Computed values

PBEsol predicts that Sb<sub>2</sub>RuFeO<sub>6</sub> (C2/m) (5 GPa) (remark: doubtful) has a net magnetization of 0.4 Bohr magnetons per atom.